Calculated properties

* P42/nmc tetragonal HfO2, Ni on 3.12% of cation sites, compensating O vacancies on 1.56% of O sites, zero pressure, one Hf31NiO63 SQS: r2SCAN+rVV10 (remark: the tetragonal cell is distorted, and is tetragonal only on average; the atoms moved further after the cell was relaxed, which leaves some stress) effective coordination number of Ni 4.6, mean Ni bond length 2.035 angstrom, effective coordination number of Hf 6.6, mean Hf bond length 2.128 angstrom, effective coordination number of O 3.3, mean O bond length 2.128 angstrom